Simulation summary

When Sr2CrRuO6 (P-3m1) is calculated with r2SCAN, the V/N is 12 Å3/atom.

When Mn<sub>3</sub>Fe<sub>3</sub>Si<sub>2</sub>P (P-62m) is calculated with r2SCAN, the net magnetic moment μ is 1.6 μB per atom.

When K<sub>2</sub>CaTe<sub>2</sub> (Ibam) is calculated with PBE, the net magnetic moment μ is 0.0 μB per atom.

We ran r²SCAN+D4 on NH<sub>4</sub>H<sub>2</sub>PBr<sub>2</sub> (P2<sub>1</sub>/m) and found that its calculated E<sub>g</sub> is 3.5 eV.

We ran r²SCAN+rVV10 on Cs<sub>3</sub>Ru<sub>4</sub>P<sub>5</sub> (C2/m) and found that its density ρ is 5.50 g/cc, its formation energy ΔE<sub>cp</sub> relative to the most competing phases is 33 meV/atom, its E<sub>coh</sub> is 4.57 eV/atom and its N(E<sub>F</sub>) is 0.28 per eV per atom.

When TiTaVO<sub>6</sub> (P4<sub>2</sub>nm) is calculated with PBE, the density ρ is 6.30 g/cc, the formation energy ΔE<sub>cp</sub> relative to the most competing phases is 18 meV/atom, the E<sub>coh</sub> is 6.91 eV/atom and the N(E<sub>F</sub>) is 0.36 per eV per atom.

We ran HSE06 on rubidium telluride (P-62m) and found that its calculated smallest direct gap is 2.34 eV.

When Gd<sub>6</sub>ZnAl (P4/mmm) is calculated with PBE, the max. atomic moment is 7.31 μB, the saturation magnetization is 0.00 T, the absolute spin polarisation at the Fermi level is 0.0 % and the ferromagnetic stabilization energy relative to the lowest competing magnetic order is -14 meV per magnetic atom.

When IrTa<sub>3</sub>S<sub>6</sub> (P6<sub>3</sub>/mcm) (nonmagnetic calculation) is calculated with r2SCAN, the shear modulus G is 81.3 GPa and the modulus of elasticity is 200 GPa.

When BaYTa<sub>2</sub>N<sub>5</sub> (P4/mmm) is calculated with r2SCAN, the bulk modulus B<sub>0</sub> is 196 GPa.

When CaO2 (Pnma) is calculated with r2SCAN, the net magnetic moment μ is 0.0 μB per atom.

We ran r2SCAN on CaAu<sub>5</sub> (F-43m) and found that its net magnetic moment μ is 0.0 μB per atom.

When Mn<sub>2</sub>PdF<sub>6</sub> (P-31m) is calculated with r2SCAN, the max. atomic moment is 4.15 μB, the saturation magnetization is 0.79 T and the ferromagnetic stabilization energy relative to the lowest competing magnetic order is -138 meV per magnetic atom.

When AcSb<sub>2</sub> (Cmce) is calculated with r²SCAN+rVV10, the V/N is 33 Å3/atom.

When Pd<sub>6</sub>Sn<sub>2</sub>Sb (P-62m) is calculated with r2SCAN, the V/N is 17 Å3/atom.

When ordered CdSe<sub>0.5</sub>S<sub>0.5</sub> (Pmc2<sub>1</sub>) is calculated with HSE06, the calculated smallest direct gap is 1.79 eV, the density ρ is 5.12 g/cc and the formation energy ΔE<sub>cp</sub> relative to the most competing phases is 4 meV/atom.